Calculated properties

Crystal	Symmetry	Case	Theory	Theoretical widest gap near the Fermi level [eV]	Theoretical gap between filled and empty levels [eV]
In₆AlP₇	R3m	Zn at the In position (site 4 of 6), 16.7% Zn-doped	PBEsol+D3(BJ)	0.629	0.000